a free-standing (001) film of 6 cation layers cut from polar orthorhombic (Pca21) HfO2, polar axis c, 1×2 cell, with 2 × (OH⁻ added on the positive face and H⁺ added on the negative face), doped with 2 Sc for Hf and 1 O vacancy per 52 Å² cell, dopants in the outermost cation layer at the polarization's positive face; r2SCAN on r2SCAN+rVV10 geometries (remark: the same calculation in r2SCAN+rVV10 missed its lab check); segregation energy from the film's middle (negative if favorable) -0.011 eV per Sc